First-principles data

interstitial-type O defect near the boundary of non-crystalline ZrO₂ on non-crystalline Al₂O₃, 0.2 Å into amorphous Al₂O₃ from interface 2, bonded to 1 Al + 1 O + 2 Zr at charge 0 and to 2 Al + 1 Zr at charge -2
functional: HISS
remark: one site in one model; a metastable level in HSE06; the same calculation in HSE06 missed its lab check
transition level above valence band of amorphous ZrO2 (0/-1): 3.01 eV